{"compound": "amorphous organosilicate dielectric (SiCOH) with a CH2 bridge fraction of 0.25 (model composition Si32C16O48H32)", "system": "one H2 molecule, at one cell's bottleneck, centred 1.87 Å from the nearest atom of the undisturbed glass, closest contact H to H 1.93 Å", "method": "transition-state theory on r²SCAN+rVV10", "remark": "not checked against measurements; the glass is a bond-switching model; uncertain by an order of magnitude or more; a real film may be far more permeable", "base-10 logarithm of the gas permeability of that cell in mol/(m·s·Pa) at 25 °C in the dilute limit": -14.7, "base-10 logarithm of the gas permeability of that cell in mol/(m·s·Pa) at 200 °C in the dilute limit": -13.8, "base-10 logarithm of the gas permeability of that cell in mol/(m·s·Pa) at 400 °C in the dilute limit": -13.3}
{"compound": "Ta((CH3)3CNH2)N adsorbed on N-terminated ε-TaN(10-11)", "method": "rev-vdW-DF2", "net adsorbate charge (Bader partitioning of the electron density) [e]": -0.36, "adsorbate-induced work function change, one adsorbate per 1.12 nm² [eV]": -1.03, "highest harmonic vibrational frequency of the adsorbate [cm^-1]": 3319}
{"compound": "glassy In2O3", "system": "In atom (bonded to 6 O; 3.53 Å from the defect) at interstitial H (charge +1; as a hydroxyl; nearest metals In at 2.6 Å, In at 2.6 Å, In at 2.8 Å, In at 2.8 Å and In at 3.5 Å)", "method": "r2SCAN meta-GGA", "remark": "such values missed their lab check, which had only other elements; a learned potential made the glass", "C_Q (e²qQ/h) of ¹¹⁵In [MHz]": 145, "asymmetry parameter η of the electric field gradient tensor": 0.38}
{"compound": "monoclinic ZrO2", "system": "indium replacing zirconium (In_Zr)", "method": "r²SCAN with HSE06 band edges", "remark": "a further charge may be stable; this method missed its lab check", "only stable charge state q [e]": -1}
{"compound": "HfF4(100) surface with one added formula unit of HfF4", "system": "ligand transfer F* + AlCl(CH3)2 → Cl* + AlF(CH3)2, which hands Cl to the added Hf atom (originally bonded to 6 F), 1.52 nm² cell", "method": "rev-vdW-DF2//r²SCAN+rVV10", "remark": "r2SCAN+rVV10 missed its lab check on barriers; a barrierless path may exist; a higher saddle may lie on the way; a lower path may exist", "activation energy from the adsorbed state [eV]": 0.34, "transition state energy with respect to the separated reactants [eV]": -1.10, "reverse reaction barrier with the products still adsorbed [eV]": 0.51, "highest overall barrier between any state and a later state, with the desorption step counted [eV]": 1.65}
{"compound": "transition state for the gas-phase abstraction reaction MoO2F2 + SiH3 → MoO2F + SiH3F", "system": "doublet path", "method": "ωB97X-D3(BJ)", "r(Mo–F) for the bond being broken [angstrom]": 1.96, "Mayer bond order of the scissile molybdenum–fluorine bond": 0.57, "incipient Si–F bond distance [angstrom]": 2.28, "Mayer bond index for the forming Si-F bond": 0.23}
{"compound": "an isolated pair of neutral Rh and Au atoms", "system": "lowest electronic state found, spin-unrestricted", "method": "scalar-relativistic LDA", "remark": "unlike r2SCAN's", "number of excess majority-spin electrons at a distance of 1.2 Å": 2, "number of excess majority-spin electrons at a distance of 1.3 Å": 2}
{"compound": "amorphous In-Ga-Zn-O (In:Ga:Zn = 1:2:1)", "system": "O atom (bonded to 2 In and 1 Ga; 2.95 Å from the defect) at an O vacancy (charge +2; the missing O was bonded to 2 In and 1 Ga; nearest metals Ga at 2.0 Å, In at 2.0 Å, In at 2.9 Å, In at 3.4 Å and Ga at 3.5 Å)", "method": "r2SCAN meta-GGA", "remark": "not checked against measurements; a learned potential made the glass; includes a lasting rearrangement of the glass; without the cell's charged background, about 0.2 eV higher per unit of positive charge; with the core hole its sign may differ", "initial-state O 1s core-level binding energy shift relative to the O average in the defect-free film [eV]": -0.14, "O 1s binding energy shift without final-state effects, relative to the same atom in the absence of the defect [eV]": 0.16}
{"compound": "amorphous indium gallium oxide (In:Ga = 1:1 in atomic ratio) with interstitial hydrogen", "system": "180-atom sample no. 6", "method": "HSE06 (relaxed in HSE06) + transition-state theory with r²SCAN prefactors", "remark": "a learned potential made the glass; the activation energy is too high, to judge by measurements", "lg(D / cm² s⁻¹) at 100 °C for q = +1": -20.4, "lg(D / cm² s⁻¹) at 200 °C for q = +1": -16.3, "lg(D / cm² s⁻¹) at 300 °C for q = +1": -13.6, "lg(D / cm² s⁻¹) at 400 °C for q = +1": -11.7}
{"compound": "layered hexagonal AlN (constrained planar) with 16.7% of the cations replaced by Sc in complete columns along the c axis", "system": "stress-free, Al40Sc8N48 cell", "method": "DFT-LDA", "remark": "not checked against measurements", "relative energy with respect to the wurtzite phase [meV per formula unit]": 120.6}
{"compound": "amorphous In-Ga-O with In:Ga = 1:5", "system": "O atom (bonded to 3 Ga; 2.91 Å from the defect) at an O vacancy holding one H (charge +1; as H on metal; the missing O was bonded to 1 In and 2 Ga; nearest metals Ga at 1.8 Å, In at 2.2 Å, Ga at 2.3 Å, Ga at 3.4 Å and Ga at 3.7 Å)", "method": "LAK on r²SCAN geometries", "remark": "such values missed their lab check; a learned potential made the glass", "oxygen-17 quadrupolar coupling C_Q [MHz]": 6.29}
{"compound": "amorphous In-Ga-Zn-O (In:Ga:Zn = 3:1:2)", "system": "O atom (bonded to 1 In, 1 Ga and 1 Zn; 2.00 Å from the defect) at interstitial H (charge -1; as a hydroxyl; nearest metals Zn at 2.5 Å, Ga at 2.9 Å, In at 2.9 Å, Ga at 2.9 Å and In at 3.0 Å)", "method": "r2SCAN meta-GGA", "remark": "such values missed their lab check; a learned potential made the glass; it may ionize in a larger cell; metals trap two of the electrons, and in HSE06 such forms are almost never as stable as charge +1", "oxygen-17 quadrupolar coupling C_Q [MHz]": -4.38, "asymmetry parameter η of the electric field gradient tensor": 0.86}
{"compound": "diamond cubic Si", "space_group": "Fd-3m", "system": "N on Si's site next to interstitial H, charge 0, atom: Si with 1 H at 1.47 Å and 3 Si at 2.32 to 2.33 Å, 1.5 Å from the defect", "method": "r²SCAN ΔSCF", "remark": "such values missed their lab check; one k-point can split like atoms by about 0.3 eV; the frozen core may make Si's shifts 10 to 20% too large; it gave Si-H's shift the wrong sign; r2SCAN's shift here is over 100% off that measured for like bonds", "binding-energy shift of the Si 2p photoemission peak from its position in the defect-free material [eV]": -0.31}
{"compound": "Al", "space_group": "Fm-3m", "system": "free-standing 0.45 nm diameter [100] nanowire, 4 atoms per repeat", "method": "RPBE on rescaled r²SCAN geometries", "remark": "this method missed its lab check on elements' work functions; run without spin, though it may be magnetic", "Φ [eV]": 4.13}
{"compound": "second intermediate in the aqueous cleavage of the Sn-N bond of Sn(OH)3-NHSn(OH)3 (a cluster model of the oxidised surface of a nitride of Sn) by HF2⁻", "system": "3 further explicit waters, etchant at 1 mol/L, a path on which the metal first binds the new group; at this point: with the bond whole and a new group other than water on the metal", "method": "ωB97M-V/SMD//B3LYP-D4", "Sn-N Wiberg bond order (bond to the leaving group)": 0.44, "partial charge on the central Sn from IAO population analysis [e]": 2.00, "IAO charge on the leaving N [e]": -0.96}
{"compound": "W adatom on free-standing 1H-MoS2 monolayer with a θ = 21.8° 5-7 tilt GB featuring Mo-Mo bonds", "method": "RPBE on r²SCAN+rVV10 geometries", "remark": "not checked against measurements; a trap on the path costs more to leave; leaving the opening costs more", "through-sheet diffusion barrier from where the atom lands [eV]": 0.50}
{"compound": "O diffusion along the Σ9 (114)[1-10] symmetric tilt grain boundary in bcc Mo", "method": "RPBE", "remark": "the same calculation in r2SCAN missed its lab check", "energy of substitutional O above the most favourable O configuration there [eV]": 0.98, "relative energy of interstitial O, referenced to the most stable O state there [eV]": 0.00}
{"compound": "alpha-Al2O3", "space_group": "R-3c", "system": "Cd on Al's site, net spin 1 μB at charge 0 and 0 μB at charge -1", "method": "HISS", "remark": "this method missed its lab check", "(0/-) acceptor level above the valence band [eV]": 1.59, "(0/-) acceptor level below the conduction band [eV]": 7.86}
{"compound": "glassy InGaZnO4", "system": "In atom (neighbours O at 2.10, 2.11, 2.17 and 2.41 Å; nearest metal Zn at 2.98 Å; 2.06 Å from the defect) with the most spin in its sphere at an O vacancy (charge +1; the missing O was bonded to 2 In and 1 Ga; nearest metals In at 2.1 Å, In at 2.2 Å, Ga at 3.0 Å, In at 3.2 Å and Ga at 3.5 Å)", "method": "HSE06 on r²SCAN geometries", "remark": "not checked against measurements; a learned potential made the glass; it may ionize in a larger cell; this method's Ga and In couplings were 30 to 70% too small in two measured radicals; the isotropic part lacks core polarization; this form is never the stable one in HSE06", "isotropic hyperfine interaction with the indium-115 nucleus [MHz]": 4937, "principal ¹¹⁵In hyperfine coupling constant of least magnitude [MHz]": 4856, "principal ¹¹⁵In hyperfine coupling constant of intermediate magnitude [MHz]": 4858, "principal value of A(¹¹⁵In) with the largest magnitude [MHz]": 5098}
{"compound": "polar orthorhombic (Pca21) HfO2", "system": "(011) film at -1% biaxial strain, uniform polarization reversal with the polar and spacer layers swapping roles", "method": "DFT-LDA", "remark": "the same calculation in r2SCAN+rVV10 missed its lab check; real films switch at far lower fields", "forward-switching intrinsic Ec, from the steepest gradient of the energy–polarization path [MV/cm]": 18.7, "intrinsic switching field from the maximum slope of the energy path, backward [MV/cm]": 18.7}
{"compound": "clean Rh(111)", "system": "Cl atom (in Cl3Ti; bonded to Ti, and to Rh of the surface; one of 2 alike) of the adsorbed product of the step TiCl4 → TiCl3* + Cl*, coverage 1.01 per nm²", "method": "r²SCAN on r²SCAN+rVV10 geometries", "remark": "the product may have lower forms", "Cl Bader charge (ground state) [e]": -0.53, "final-state Bader charge of Cl, including the core-hole charge [e]": -0.01, "increase in the adsorbate's Bader electron population with the core hole (an overestimate of the charge transfer)": 0.65}
{"compound": "gas-phase reaction Al(CH3CH(CH3)O)(CH3)2 + cyclo[OSiH2OSiH2OSiH2] → Al(OSiH2OSiH2OSiH2OCH(CH3)2)(CH3)2", "system": "second reactant: a molecular model of a siloxane ring of three Si; surface modeled: silica", "method": "transition-state theory with Eckart tunneling on r²SCAN-D4//ωB97X-D3(BJ)", "remark": "not checked against measurements; overstated, as the saddle lies below the reactants", "log10 k_HPL at 100 °C (k in cm³/molecule/s)": -9.6, "log10 k_HPL at 200 °C (k in cm³/molecule/s)": -9.5, "log10 k_HPL at 300 °C (k in cm³/molecule/s)": -9.8, "log10 k_HPL at 400 °C (k in cm³/molecule/s)": -10.5}
{"compound": "a free-standing (001) film of 6 cation layers cut from monoclinic (P21/c) Hf0.5Zr0.5O2", "system": "Hf and Zr in alternate planes, with 3 H2O taken up on each face per 27 Å² cell", "method": "PBEsol on r²SCAN+rVV10 geometries", "remark": "not checked against measurements", "energy with respect to the bulk monoclinic (P21/c) phase and isolated H2O at 0 K [meV per cation]": -143.5, "E(parent bulk) − E(monoclinic P21/c bulk) [meV per cation]": 0.1}
{"compound": "aqueous species Ru(C2H4NO2)2(H2O)2⁺", "system": "octahedral, doublet, ligand bound by 2 amine N and 2 carboxyl O; ligand, in any protonation state: glycinate", "method": "ωB97M-V/SMD//B3LYP-D4 with no outer waters", "Ru–O(carboxyl) Wiberg bond index": 0.52, "Wiberg bond order of the Ru–N(amine) bond": 0.39, "Ru–O(water) Wiberg bond order": 0.31}
{"compound": "HF adsorbed on Si-terminated NiSi2(111)", "method": "rev-vdW-DF2", "remark": "this method missed its lab check on binding energies", "harmonic free energy of adsorption at 10 Pa and 200 °C [eV]": 0.72, "harmonic free energy of adsorption at 10 Pa and 300 °C [eV]": 0.90, "harmonic free energy of adsorption at 10 Pa and 400 °C [eV]": 1.08}
{"compound": "a-Si3N4 surface at coverages of 4.3 nm⁻² for NH2 and 4.3 nm⁻² for NH", "system": "etch step (*N)2(*NH)SiF + H2O(g) → (*N)(*NH)SiF(OH) + *NH (H2O breaking the Si-N back bond (to *N)), at the Si that starts bonded to F at 1.61, N at 1.70, N at 1.78 and N at 1.82 Å, whose 1.82 Å bond breaks, 1.16 nm² cell", "method": "r²SCAN+rVV10", "remark": "one patch of a glass that a learned potential made; one site of one small amorphous model; the surface is metastable, as it has a lower form", "change in zero-point energy from the adsorbed reactant to the transition state [eV]": 0.03, "ΔZPE (separated reactants → TS) [eV]": 0.12, "ZPE correction to E_ads (before reaction) [eV]": 0.08}
{"compound": "gaseous c-C4H7F", "system": "name: fluorocyclobutane", "method": "PBE0-D3(BJ)//ωB97X-D3(BJ)", "IE_v [eV]": 10.91, "adiabatic ionisation energy [eV]": 9.75}
{"compound": "the gas-phase reaction Al(CH2CHCH2)I2 → AlHI2 + CH2CCH2", "method": "PBE0-D3(BJ)", "remark": "the same calculation in ωB97M-V missed its lab check on main-group barriers; the saddle lies below the separated products", "ΔH‡ at 298 K for one step [kJ/mol]": 180.5, "activation entropy of an individual reaction step at 298 K and 1 bar [J/(mol K)]": -11}
{"compound": "methylated amorphous SiO2 with 2.8 Si-CH3/nm² and 1.4 OH/nm² (model of SiOCH)", "system": "MoCl5 adsorbed on a full inhibitor layer of bis(dimethylamino)dimethylsilane (bound by SiMe2(NMe2)2 + H* → SiC4H12N* + C2H7N; 0.7 per nm²), 1.45 nm² cell", "method": "transition-state theory on HSE06-D3(BJ)//r²SCAN+rVV10", "remark": "not checked against measurements; its electronic state is in doubt; one patch of a glass that a learned potential made; the adsorbed precursor is ionized, so this holds only at about one per cell; the slab may have a lower form; with estimated vibrations", "Arrhenius activation energy Ea,des for desorption of the intact molecule, T = 400 °C [eV]": 0.79, "250 °C rate constant for desorption as the intact molecule, as log10(k/s⁻¹)": 8.9, "400 °C rate constant for desorption as the intact molecule, as log10(k/s⁻¹)": 10.7, "550 °C rate constant for desorption as the intact molecule, as log10(k/s⁻¹)": 11.7}
{"compound": "Cu", "space_group": "Fm-3m, No. 225", "system": "Zr_Cu-N_i pair, 108-site supercell", "method": "r2SCAN meta-GGA", "Zr–N distance in the lowest-energy configuration found [angstrom]": 1.99}
{"compound": "AlAs", "space_group": "F-43m, No. 216", "system": "coherent twin boundary with (111) as the twin plane, a rotation twin, under 3% compressive strain along the plane's normal, counting the work against that constant stress, repeated every 35 Å", "method": "HSE06 on r²SCAN geometries", "remark": "not checked against measurements; a shift away from the gap comes only from the repetition", "calculated decrease in band gap [eV]": -0.049, "valence-band offset relative to the perfect crystal (positive when the edge is higher) [eV]": -0.001, "conduction band offset relative to the perfect crystal (positive upward) [eV]": 0.049}
{"compound": "tetragonal (P42/nmc) HfO2 co-doped with 6.25 at.% La and 3.12 at.% Mo (cation basis)", "system": "stress-free, one quasi-random Hf29La2MoO64 cell", "method": "DFT (PBEsol)", "remark": "the same calculation in r2SCAN+rVV10 missed its lab check; the tetragonal cell is distorted, and is tetragonal only on average", "one third of the trace of the static dielectric tensor at fixed strain": 37.3, "lowest principal clamped static permittivity ε^S": 24.4, "intermediate principal low-frequency dielectric constant at constant strain, ionic plus electronic": 38.1, "greatest principal value of the static relative permittivity tensor at zero strain change": 49.5}